At the HSE06 on r2SCAN geometries level, an O atom (bonded to 1 Ga and 2 Zn; 2.37 Å from the defect) at interstitial H (charge +1; as a hydroxyl; nearest metals In at 2.6 Å, In at 2.7 Å, Zn at 2.8 Å, Zn at 3.0 Å and In at 3.1 Å) in low-density a-InGaZnO4 (ρ = 5.53 g/cm³) (remark: such values missed their lab check; a learned potential made the glass) shows a C_Q(¹⁷O) of 5.15 MHz.